| formula | symmetry | theory | wavenumber of the lowest-lying optical phonon at the Brillouin zone centre (negative if imaginary) [cm⁻¹] |
|---|---|---|---|
| PbSnZr2O6 | P4/mmm | MACE-MPA-0 (machine-learned potential) | -170.7 |